DFT results

According to HSE06 (partly with r²SCAN force constants) + T-matrix and Boltzmann transport, an Al-on-C substitution (AlC) in 4H-SiC (4H, Al_C(h), off-center and interstitial-plus-vacancy-like, charge +4, 1 unpaired electron, [Al_C] = 1e20 cm⁻³, free-carrier scattering not included, direction-averaged value) (remark: the same calculation in r2SCAN missed its lab check on dopants that give free carriers; the defect's scattering is probably a little low; leaves out scattering by the defect's spin or reorientation; rough, as its electronic state depends on the k-points) has a κ_L (300 K, boundary MFP 20 nm) of 20.9 W/(m K), a κ_L (300 K, boundary MFP 100 nm) of 37.5 W/(m K) and a κ_L (300 K, boundary MFP 1000 nm) of 57.0 W/(m K).
At the HSE06 (partly with r²SCAN force constants) + T-matrix and Boltzmann transport level, interstitial Au (Au_i) in β-Si3N4 (P6_3/m) (charge state +1, free-carrier scattering neglected, defect concentration 1 × 10²⁰ cm⁻³, directionally averaged) (remark: the same calculation in r2SCAN missed its lab check on dopants that give free carriers; the defect's scattering is probably a little low; this method makes the pure crystal's conductivity far too high) shows a κ_lat at 300 K with defect-induced IFC changes alone (defect mass set to zero) of 164 W/(m K).
At the PBEsol (partly with r²SCAN force constants) + T-matrix and Boltzmann transport level, Si on O's site in ZnInGaO4 (R3m) (ordered model, (1 Zn + 3 In)-coordinated O site, charge +4, Si relaxed off the site, like an interstitial beside a vacancy, no free-carrier scattering, averaged over directions) (remark: the same calculation in r2SCAN missed its lab check on dopants that give free carriers; the defect's scattering is probably a little low; the real, disordered material conducts heat much less well; rough, as an atom is too loosely held to be harmonic) shows a lattice contribution to the thermal conductivity at 300 K with 1 × 10¹⁷ defects per cm³ of 22.7 W/(m K), a lattice thermal conductivity κ_L (300 K, 1e18 defects/cm³) of 22.2 W/(m K), a phonon contribution to the thermal conductivity at 300 K with 1 × 10¹⁹ defects per cm³ of 18.8 W/(m K) and a lattice thermal conductivity κ_L (300 K, 1e20 defects/cm³) of 10.7 W/(m K).